Simulation summary

trigonal CdZnTe₂ (space group P3m1) / r2SCAN (remark: without LO-TO splitting) / ω_max(Γ) 189 cm^-1
trigonal MoSiN₂ (space group P3m1) / PBEsol (remark: without LO-TO splitting) / ω_max(Γ) 985 cm^-1